| compound | space group | system | functional | remark | result |
|---|---|---|---|---|---|
| AlAg₇ | I4/mmm | (100) facet, 10.1 Å film | r²SCAN | doubtful | density of electronic states g(E) within roughly 0.2 eV on either side of the Fermi level 0.352 states/eV per atom |
| AlGaBAs₃ | Imm2 | (100) facet, 9.4 Å film | HISS | - | ionisation energy 5.34 eV |
| Au₂RhBa₅ | Pbam | - | PET-OMAD-S (machine-learned potential) | without LO-TO splitting | highest-frequency Γ mode without LO–TO splitting 112 1/cm |
| H2NiSeO5 | C2/c | neutral H vacancy, 36-atom cell | r²SCAN | - | average outward relaxation of the first-neighbor shell around the defect 0.184 angstrom; largest displacement of a host atom 0.268 angstrom |
| SnAg₂BeS₄ | I-4 | (100) facet, 5.6 Å film | HSE06 | - | ionisation energy 6.14 eV |
| Zn₂Ag₂La₃Sr | Cm | - | PET-MAD-S 1.6 (machine-learned potential) | - | modulus of rigidity (Hill average) 12.40 GPa; Hill-averaged Young's modulus 33.56 GPa; highest Gamma-point phonon wavenumber of the calculated cell 136.3 1/cm; isotropic Poisson ratio (VRH) 0.353; longitudinal sound speed in the polycrystalline material 2.961 km/s; isotropic aggregate V_S 1.411 km/s |
| blue gold (In₂Au) | - | Ti replacing In, 1 in 16 | r²SCAN | doubtful | substitution energy E_sub 0.34 eV |
| Al₃Cu₂Y | P6/mmm | - | HSE06 | - | density of electronic states g(E) within roughly 0.4 eV on either side of the Fermi level 0.225 states/eV per atom |
| Al₃In₄P₇ | R3m | neutral Al interstitial, 42-atom cell, from the pure elements | r2SCAN+D3(BJ)-ATM | - | defect formation enthalpy ΔH_f 3.55 eV |
| Mo₄W₂TaTi₂ | C2/m | (001) facet, 13.4 Å film | EV93 | - | density of electronic states g(E) within roughly 0.2 eV on either side of the Fermi level 0.904 states/eV per atom |
| Al₄Au₃MgCa₂ | C222 | - | BEEF-vdW | - | density of electronic states g(E) within roughly 0.4 eV on either side of the Fermi level 0.493 states/eV per atom |
| Ni₇Fe₅ | C2/m | (100) facet, 10.5 Å film | MACE-MPA-0 (machine-learned potential) | - | surface energy per unit area 2.61 J m-2 |
| MgYSc4Se8 | R3m | neutral Mg-on-Se antisite (next to 1 Mg and 3 Sc), 28-atom cell, from the pure elements | LDA | doubtful: it includes the strain energy of another functional's geometry | defect formation enthalpy ΔH_f 4.27 eV |
| SnAgCsCl₆ | P312 | neutral Cu in an interstitial position, 27-atom cell, from the pure elements | AM05 | doubtful: it includes the strain energy of another functional's geometry | defect formation enthalpy ΔH_f 1.00 eV |
| Ga₄Ti₂Ca | I4/mmm | - | PET-OMat-S (machine-learned potential) | - | bulk elastic modulus 76 GPa |
| Ba₂Rb₂AsSb | P4mm | - | HSE06 | - | lattice parameter along the a axis 5.840 angstrom; lattice parameter c 8.438 angstrom; volumetric mass density 3.705 g/cm^3; average nearest-neighbor distance ⟨d_NN⟩ 3.387 angstrom; ⟨d_NN⟩ for Rb 3.494 angstrom |
| copper(II) tantalate | Imm2 | (100) facet, 11.3 Å film | r2SCAN+D3(BJ)-ATM | - | E_vac − E_CBM 6.00 eV |
| Co2NiB | I-4 | (110) surface, 11.8 Å film | HISS | - | maximum spin magnetic moment on a single atom 2.137 μ_B |
| L12 MnPd3 | Pm-3m | neutral Pd-on-Mn antisite, 32-atom cell | PBEsol | doubtful | spin polarization near the Fermi level 8.25 %; total spin magnetic moment of the cell 34.09 μ_B |
| MnTl₂Br₄Cl₂ | I4/mmm | - | HSE06 | - | maximum spin magnetic moment on a single atom 3.357 μ_B |
| YPdSn | P-62m | Zr substituting for Y, 16.7% Zr | PBEsol | - | density of electronic states g(E) within roughly 0.4 eV on either side of the Fermi level 0.377 states/eV per atom |
| In₆Ag₃Ba₂ | P-62m | (10-10) facet, 14.9 Å film | r²SCAN | - | surface energy per unit area 0.62 J m-2 |
| Hf9In2Al | P4/mmm | neutral H interstitial, 24-atom cell, from the pure elements | OFR2 | doubtful: it includes the strain energy of another functional's geometry | defect formation enthalpy ΔH_f -0.70 eV |
| CaPd2GeSi | I4mm | (100) surface, 8.4 Å film | r²SCAN | - | theoretical bandgap energy 0.00 eV |
| NiO2 | R-3m | sheet, 4 layers | LAK | - | E_vac − E_CBM 7.08 eV |
| SnSi₃ | P1 | neutral vacancy on the Si sublattice (site 4 of 6), 32-atom cell | mBEEF | - | theoretical maximum gap around the Fermi energy 0.255 eV; theoretical occupied-unoccupied gap 0.000 eV |
| CoCuLuP₂ | I-4m2 | (100) facet, 5.6 Å film | PBEsol | - | work function 4.35 eV |
| PtNi₂F₈ | C2/m | (001) facet, 8.3 Å film | r²SCAN | not the ground state | maximum spin magnetic moment on a single atom 1.728 μ_B |
| Po₂Bi₂S | R-3m | atomically thin sheet, 1 layer | r2SCAN+D3(BJ) | - | energy of cleavage 0.36 J m-2 |
| Sn₄Hf₅ | P6₃/mcm | Bi replacing Sn (8-fold site), 1 in 16 | LDA | - | density of electronic states g(E) within roughly 0.4 eV on either side of the Fermi level 0.516 states/eV per atom |
| Cu₃YMg₃ | P6₃/m | (0001) facet, 4.4 Å film | HSE06 | - | work function 3.92 eV |
| Al₆Ba₅ | P-6m2 | K replacing Ba (5-fold site), 1 in 15 | LDA | - | density of electronic states g(E) within roughly 0.4 eV on either side of the Fermi level 0.675 states/eV per atom |